Crystal & Space group & System & Theory & Remark & Result \\
\hline
Cu2CdSnSeS3 & Cm & - & HSE06 & - & calculated band gap 1.08 eV \\
TaSc$_{3}$O$_{7}$ & C222$_{1}$ & - & HSE06 & - & volume 11.6 Å³ per atom \\
Cu$_{3}$AuMg$_{4}$ & P4/mmm & - & MS0 & doubtful: it includes the strain energy of another functional's geometry & formation energy -0.27 eV per atom \\
WH & P63/mmc & -1.5% biaxial strain in the (0001) plane & HISS+SOC & without LO-TO splitting & highest zone-center phonon 1097 cm⁻¹ \\